Calculated properties

According to PBE, a free-standing 2D crystal of molybdenum trisulphide (MoS3) (+1.5% uniaxial strain along a shortest lattice vector, other dimensions held) has a nearest-neighbor distance averaged over all atoms of 2.198 Å, a minimum first-shell coordination distance d_min of S of 2.114 Å and a d_max from S to its first coordination shell of 2.863 Å.
At the PBE level, Ba2BiSbO6 in Fm-3m (+2% uniaxial strain along [111], other dimensions held) shows a nearest-neighbor distance averaged over all atoms of 2.268 Å, a minimum first-shell coordination distance d_min of Sb of 2.032 Å and a d_max from Sb to its first coordination shell of 2.032 Å.
According to PBE, a free-standing 2D crystal of ordered VSe1.5Te0.5 (+1.2% biaxial strain in its plane) has a nearest-neighbor distance averaged over all atoms of 2.547 Å, a thickness between the outermost atoms of 3.421 Å, a minimum first-shell coordination distance d_min of Te of 2.731 Å and a d_max from Te to its first coordination shell of 2.731 Å.
According to r2SCAN, cubic perovskite cesium cadmium fluoride in Pm-3m, cubic (+2% biaxial strain in the (001) plane, other dimensions held) has a nearest-neighbor distance averaged over all atoms of 2.454 Å, a minimum first-shell coordination distance d_min of Cd of 2.244 Å and a d_max from Cd to its first coordination shell of 2.289 Å.
According to PBE, Sn2GeSeTe2 in P3m1 (+1.5% shear strain between [1-100] and [0001]) has a nearest-neighbor distance averaged over all atoms of 2.931 Å, a minimum first-shell coordination distance d_min of Sn of 2.879 Å and a d_max from Sn to its first coordination shell of 3.414 Å.
According to PBEsol, HgCd2MgS4 in Cm, monoclinic (on the lattice of MgCd2HgSe4) has a nearest-neighbor distance averaged over all atoms of 2.605 Å and a ⟨d⟩ from the S site to its 4 NNs of 2.626 Å.
According to r2SCAN, VZr3Hf2N6 in C2, monoclinic (+3% uniaxial strain along [010], other dimensions held) has a nearest-neighbor distance averaged over all atoms of 2.238 Å, a minimum first-shell coordination distance d_min of Hf of 2.221 Å and a d_max from Hf to its first coordination shell of 2.269 Å.
At the r2SCAN+D3(BJ) level, arsenic(III) iodide (AsI3) in R-3, rhombohedral (remark: doubtful) shows a nearest-neighbor distance averaged over all atoms of 2.670 Å, a minimum first-shell coordination distance d_min of As of 2.670 Å and a d_max from As to its first coordination shell of 3.211 Å.
At the PBEsol level, Pb2GeSiO8 in Cmm2, orthorhombic (+1.5% biaxial strain in the (010) plane, other dimensions held) shows a nearest-neighbor distance averaged over all atoms of 1.909 Å, a minimum first-shell coordination distance d_min of Ge of 1.912 Å and a d_max from Ge to its first coordination shell of 2.022 Å.
According to PBEsol, a free-standing 2D crystal of germanium monotelluride (GeTe) (-1.5% biaxial strain in its plane) has a nearest-neighbor distance averaged over all atoms of 2.702 Å, a thickness between the outermost atoms of 3.084 Å, a minimum first-shell coordination distance d_min of Ge of 2.702 Å and a d_max from Ge to its first coordination shell of 3.034 Å.
At the PBE level, CrCsP2Se7 in C2, monoclinic (+1% uniaxial strain along [100], other dimensions held) shows a nearest-neighbor distance averaged over all atoms of 2.399 Å, a minimum first-shell coordination distance d_min of P of 2.210 Å and a d_max from P to its first coordination shell of 2.334 Å.
According to PBE, HfTi2CN2 in P-3m1, trigonal (on the lattice of Ti2VCN2) has a nearest-neighbor distance averaged over all atoms of 2.105 Å and a ⟨d⟩ from the Hf site to its 6 NNs of 2.150 Å.
According to PBEsol, PbSi2CGe2 in P3m1, trigonal (on the lattice of HfSi2CGe2) has a nearest-neighbor distance averaged over all atoms of 2.165 Å and a ⟨d⟩ from the Pb site to its 10 NNs of 3.063 Å.
According to r2SCAN, strontium aluminum tantalate (Sr2AlTaO6) in P4/mmm, tetragonal (on the lattice of Sr2ScTaO6) has a nearest-neighbor distance averaged over all atoms of 2.148 Å and a ⟨d⟩ from the Al site to its 6 NNs of 2.042 Å.
According to PBEsol, a sheet of NbMoS4 has a nearest-neighbor distance averaged over all atoms of 2.410 Å, a thickness between the outermost atoms of 3.117 Å, a cell length a of 3.233 Å, a b of 5.603 Å and a ⟨d⟩ from the S site to its 3 NNs of 2.424 Å.
At the PBEsol level, GaTlP2 in R3m, rhombohedral (on the lattice of TlInP2) shows a nearest-neighbor distance averaged over all atoms of 2.500 Å and a ⟨d⟩ from the Ga site to its 4 NNs of 2.509 Å.